AuSn2I7 in No. 2 / DFT-PBEsol (remark: doubtful) / average electron effective mass: 0.40 m0
Al5As4Sb in Imm2 / DFT-PBEsol / average electron effective mass: 0.32 m0
MgPb2S3 in No. 164 / mBEEF / average electron effective mass: 0.33 m0
PInO3 in Cmc21 / r²SCAN+D3(BJ)-ATM / average electron effective mass: 0.49 m0